Within DFT-r2SCAN, InNi2La (R-3m, No. 166) is found to have a ρ0λ within the basal plane of 9.858 10⁻¹⁶ Ω m² and a ρλ along the c-axis of 23.60 10⁻¹⁶ Ω m².